TiBr4 precursor or reactant on an unpassivated monoclinic ZrO2(-111) surface (molecular adsorbate, areal density 0.75 nm⁻²) was studied in r²SCAN+rVV10, where its min. d(Br–Zr), adsorbate Br to surface Zr equals 2.92 Å, its min. d(Ti–O), adsorbate Ti to surface O equals 1.74 Å and its largest Δr(Br–Ti) upon adsorption equals 0.390 Å.